| formula | space group | method | magnetic moment [μB/atom] |
|---|---|---|---|
| Nb₄CuGeH₂ | I422 | DFT (PBEsol) | 0.00 |